DFT results

Formula; Space group; System; Functional; Result
NaNbS2; P63/mmc; -; GGA-PBEsol; lowest optical phonon at the zone centre (negative if imaginary) 52.93 cm⁻¹
chalcopyrite CuGaSe2; I-42d; +1.5% biaxial strain in the (001) plane, other dimensions held; DFT-LDA; "energy relative to the unstrained cell 4.732 meV/atom; mean in-plane stress, positive in tension 2.387 GPa"